trigonal B<sub>6</sub>N<sub>3</sub>P<sub>2</sub>As (space group P3m1), neutral N on the P site (site 2 of 2), vs. pure elements, 48 atoms/cell; DFT (r2SCAN); formation energy -1.02 eV